First-principles data

| Crystal | System | Theory | Remark | Energy relative to the mean of the two neighbouring charge states (positive if this form is never stable, counting only the hydride at -1) [eV] |
|---|---|---|---|---|
| amorphous In-Ga-Zn oxide (In:Ga:Zn = 2:1:1) | interstitial H (charge 0; as H on metal; nearest metals In at 1.9 Å, Ga at 2.5 Å, In at 3.0 Å, Zn at 3.2 Å and In at 3.3 Å) | HSE | not checked against measurements; a learned potential made the glass; the structure isn't a minimum in HSE06 | 2.71 |